According to r²SCAN, tetragonal Ba₂SrAlO (space group P4/mmm, No. 123) has an incompressibility of 37 GPa.

At the SevenNet-0 (machine-learned potential) level, Vac_Pt⁰ (next to 6 Fe and 6 Ni) in orthorhombic Fe₄Pt₃Ni₅ (space group Amm2, No. 38) (24-atom cell, from the pure elements) shows an E_form of 1.4 eV.